Simulation summary

r2SCAN+rVV10 gives Rb2AcNpSe4 [P2/m] a magnetization M of 0.50 μB per atom.
r2SCAN+U gives TlMgUCl6 [P-31c] a magnetization M of 0.33 μB per atom.
r2SCAN meta-GGA gives NbNiRhZn [F-43m] a magnetization M of 0.00 μB per atom.
r2SCAN meta-GGA predicts that Rh5Zn [Cmmm] has a magnetization M of 0.09 μB per atom.
r2SCAN+U+rVV10 gives RbCuAsCl6 [C2] a magnetization M of 0.11 μB per atom.
r2SCAN meta-GGA gives CaBi2RhO6 [P21/c] a magnetization M of 0.10 μB per atom.
r2SCAN meta-GGA predicts that BaAcMnS4 [Cmcm] has a magnetization M of 0.57 μB per atom.
r2SCAN meta-GGA predicts that BaCu2RhF8 [C2/m] has a magnetization M of 0.08 μB per atom.